Calculated properties

[HSE06+BSE] K2TlCl3 in Immm, No. 71 (remark: doubtful: the k-points may have missed a band edge, or a crossing of bands): binding energy of the lowest Q = 0 exciton = 1.206 eV, first bright exciton energy EX = 3.721 eV, refractive index n at 589 nm with electron-hole interaction = 1.996
[PET-MAD-S 1.6 (machine-learned potential)] Ba2Ag2SeTeF2 in P4mm, No. 99, (100) biaxial strain, ε = +3%: lowest zone-center optical phonon frequency (negative if imaginary) = 42.83 cm⁻¹
[HISS] Ca2Cu2Sn in Cmmm, No. 65: DOS near EF (about ±0.2 eV) = 0.351 states/eV per atom
[optB88-vdW] Ba2P in I41/amd, No. 141, at the lattice parameters of Sr2P: DOS near EF (about ±0.2 eV) = 0.619 states/eV per atom
[PBEsol] Rh2PtNiAl4 in R-3m: lowest zone-center optical phonon frequency (negative if imaginary) = 99.19 cm⁻¹
[revPBE0] Ga2BNP2 in Cm, No. 8: calculated minimum direct band gap = 2.150 eV
[WC] TaIrSn in F-43m: harmonic mean of the directional hole effective masses = 0.697 mₑ
[LDA] NbNiCu2 in P4mm: DOS near EF (about ±0.2 eV) = 0.520 states/eV per atom, average Fermi velocity = 4.656 10⁵ m/s
[HSE06] wolframite-type indium orthoniobate, at 4 GPa: lowest zone-center optical phonon frequency (negative if imaginary) = 123.3 cm⁻¹
[r2SCAN] In3GaTeS3 in Pm, No. 6: mean S–neighbor distance (3 nearest neighbors) = 2.502 angstrom
[HISS] LaZnGa in P4/nmm, No. 129: compression modulus = 54 GPa
[HSE06] ZnV4GaC2 in P-6m2, No. 187: E_form = -0.6 eV per atom